TiCu$_{2}$H$_{3}$ (space group #129)
functional: r2SCAN
modulus of rigidity: 54 GPa
Young's modulus (Y): 144 GPa